First-principles data

Formula, Symmetry, Functional, Remark, Result
In15PdSb16, "I-43m, #217", DFT-LDA, -, calculated occupied-unoccupied gap 0.000 eV
Co3Ru3Ge2Si, "P-62m, #189", HISS, doubtful: the cell isn't fully relaxed, volume 13.3 Å³/atom